Simulation summary

Crystal & System & Method & Remark & Result \\
\hline
gas-phase reaction Al(CH3O)I2 → AlHI2 + HCHO & - & CCSD(T)//PBE0-D3(BJ) & the same calculation in ωB97M-V missed its lab check on main-group barriers; the saddle lies below the separated products & activation enthalpy at 298 K (one step) 186.7 kJ/mol \\
gas-phase reaction TaEt5 → TaHEt4 + C2H4 & - & ωB97M-V & not checked against measurements; the saddle lies below the separated products & activation enthalpy at 298 K (one step) 95.0 kJ/mol; Gibbs energy of activation at 298 K and 1 bar (one step) 97 kJ/mol; Gibbs energy of activation at 500 K and 1 bar (one step) 99 kJ/mol; Gibbs energy of activation at 700 K and 1 bar (one step) 102 kJ/mol; activation entropy at 298 K and 1 bar (one step) -8 J/(mol K) \\
gas-phase reaction Si(CH3)3(N(C(CH3)(NCH3))(CH3)) → HMe-amd + Si(CH2)(CH3)2 & HMe-amd: N,N'-dimethylacetamidine & CCSD(T)//PBE0-D3(BJ) & the same calculation in ωB97M-V missed its lab check on main-group barriers & activation enthalpy at 298 K (one step) 267.4 kJ/mol \\
the gas-phase reaction ZrCp2Cl2 + HF → ZrCpFCl2 + CpH & - & ωB97M-V//PBE0-D3(BJ) & not checked against measurements; the barrier from the reactants' complex may be much higher & activation enthalpy at 298 K (one step, from separated reactants) 89.1 kJ/mol; Gibbs energy of activation at 298 K and 1 bar (one step, from separated reactants) 133 kJ/mol; Gibbs energy of activation at 500 K and 1 bar (one step, from separated reactants) 164 kJ/mol; Gibbs energy of activation at 700 K and 1 bar (one step, from separated reactants) 194 kJ/mol \\
gas-phase reaction IrCp(chd) + H2 → IrH(chd) + CpH & chd: 1,3-cyclohexadiene & ωB97M(2)//PBE0-D3(BJ) & not checked against measurements; the saddle lies below the separated products; oxidative addition wasn't searched & activation enthalpy at 298 K (one step, from separated reactants) 162.1 kJ/mol \\
gas-phase reaction TeH(NEt2) → TeH(NHEt) + C2H4 & - & ωB97M-V//PBE0-D3(BJ) & not checked against measurements & activation enthalpy at 298 K (one step) 273.9 kJ/mol; Gibbs energy of activation at 298 K and 1 bar (one step) 272 kJ/mol; Gibbs energy of activation at 500 K and 1 bar (one step) 271 kJ/mol; Gibbs energy of activation at 700 K and 1 bar (one step) 271 kJ/mol \\
the gas-phase silylation MoO2Br2 + SiH4 → MoO2(SiH3)Br + HBr & - & PW6B95-D3(BJ)//ωB97X-D3(BJ) & not checked against measurements & activation enthalpy at 298 K (from separated reactants, singlet path) 157.1 kJ/mol \\
the gas-phase reaction Ru(C2H5)Cp(CO) + SiH3OH → RuH(OSiH3)(C2H5)Cp(CO) & second reactant: a molecular model of a lone silanol, in its smallest model; surface modeled: silica & PW6B95-D3(BJ)//ωB97X-D3(BJ) & not checked against measurements & activation enthalpy at 298 K (from separated reactants, singlet path) 82.6 kJ/mol \\
gas-phase reaction SeH(tBu) → SeH2 + Me2C=CH2 & - & ωB97M(2)//PBE0-D3(BJ) & not checked against measurements; the program warned about an electronic state & activation enthalpy at 298 K (one step) 236.4 kJ/mol \\
the gas-phase reaction Al(N(CH3)2)2(iPr-amd) → AlH(N(CH3)2)(iPr-amd) + CH3NCH2 & iPr-amd: N,N'-diisopropylacetamidinate & optB88-vdW//PBE0-D3(BJ) & the same calculation in ωB97M-V missed its lab check on main-group barriers & activation enthalpy at 298 K (one step) 195.1 kJ/mol \\
gas-phase reaction Ru(CH2CHCH2)2(cod) → Ru(cod) + CH2CHCH2CH2CHCH2 & cod: 1,5-cyclooctadiene & ωB97M-V//PBE0-D3(BJ) & this method missed its lab check on main-group barriers; the saddle lies below the separated products & activation enthalpy at 298 K (one step) 243.6 kJ/mol \\
gas-phase reaction Y(OEt)3 → Y(OH)(OEt)2 + C2H4 & - & r²SCAN-D4//PBE0-D3(BJ) & not checked against measurements & activation enthalpy at 298 K (one step) 266.1 kJ/mol \\
gas-phase reaction Cu(OtBu) → Cu(OH) + Me2C=CH2 & - & r²SCAN-D4//PBE0-D3(BJ) & not checked against measurements; the program warned about an electronic state & activation enthalpy at 298 K (one step) 198.8 kJ/mol \\
the gas-phase reaction BiH2(NHMe) → BiH + MeNH2 & - & ωB97M-V//PBE0-D3(BJ) & not checked against measurements; the products need a change of spin & activation enthalpy at 298 K (one step) 150.8 kJ/mol; Gibbs energy of activation at 298 K and 1 bar (one step) 151 kJ/mol; Gibbs energy of activation at 500 K and 1 bar (one step) 151 kJ/mol; Gibbs energy of activation at 700 K and 1 bar (one step) 152 kJ/mol \\
the gas-phase abstraction RuF5 + H → RuF4 + HF & - & PBE0-D3(BJ)//ωB97X-D3(BJ) & the same calculation in ωB97M-V missed its lab check on activation energies & activation enthalpy at 298 K (from separated reactants, quintet path) -34.1 kJ/mol \\
gas-phase abstraction Cu(iPr-amd) + OH → Cu(CH3CH(CH3)NC(CH2)NCH(CH3)CH3) + H2O & iPr-amd: N,N'-diisopropylacetamidinate & ωB97M-V//ωB97X-D3(BJ) & this method missed its lab check on activation energies & activation enthalpy at 298 K (from separated reactants, doublet path) -57.8 kJ/mol \\